Computed values

We ran RPBE on the Ru2Al3(110)/Ru(0001)/Ru2Al3(110) junction with Os2Al3-type Ru2Al3 leads and an hcp Ru interlayer 4 atomic planes thick (lowest layer named first, shared in-plane supercell holding 3:15:3 surface cells, peak strain 2.3%, angle between close-packed rows across the lower interface 25°, across the upper 25°) (remark: the same calculation in r2SCAN missed its lab check; an idealized interface) and found that its work of adhesion (between the lower Ru2Al3 and the Ru) is 3.36 J/m².